Cd3ZnTe4 (space group Pmc21), neutral Cu interstitial, 32-atom cell, from the pure elements; PET-OMAD-S (machine-learned potential); defect formation energy 1.28 eV
monoclinic In2Sb2SeTe5 (space group Cm), neutral vacant tellurium site (site 3 of 5), 30-atom cell, from the pure elements; PET-MAD-S 1.6 (machine-learned potential) (remark: doubtful: it includes the strain energy of another functional's geometry); defect formation energy 1.50 eV
rhombohedral ordered Ga0.25Al0.75As (space group R3m), neutral vacant aluminum site (site 2 of 6), 48-atom cell, from the pure elements; r2SCAN meta-GGA; defect formation energy 4.59 eV
tetragonal V7Pd (space group I4/mmm), neutral vacant vanadium site (next to 4 Pd and 10 V), 32-atom cell, V-rich; PET-MAD-S 1.6 (machine-learned potential); defect formation energy 1.90 eV
Zr3SSe5 (space group P3m1), neutral O interstitial, 36-atom cell, from the pure elements; r2SCAN+rVV10; defect formation energy -1.56 eV
trigonal Zr3Pt2AuAl3 (space group P31m), neutral gold on the aluminum site, 54-atom cell, from the pure elements; r2SCAN+SOC (remark: doubtful: it includes the strain energy of another functional's geometry); defect formation energy 0.48 eV
Ca5Pd4Au (space group P4/mmm), neutral Ca vacancy (site 2 of 3), 40-atom cell, from the pure elements; BEEF-vdW (remark: doubtful: it includes the strain energy of another functional's geometry); defect formation energy 2.45 eV
monoclinic Bi3AsS3 (space group P21/m), neutral vacant arsenic site, 28-atom cell, from the pure elements; r2SCAN meta-GGA; defect formation energy 1.55 eV